Simulation summary

According to r2SCAN-D4/SMD//B3LYP-D4, the aqueous cleavage of the Si-Si bond of SiF3-SiH(SiH3)2 (a cluster model of silicon) by F⁻ (3 further explicit waters, etchant at 1 mol/L, an alternative to the lowest path found, associative path) (remark: this method missed its lab check; rough, as a constrained structure stands in for a saddle) has a Gibbs free energy of activation ΔG‡ at 25 °C for the greatest climb from the reactants or any previously reached minimum of 50.2 kJ mol⁻¹.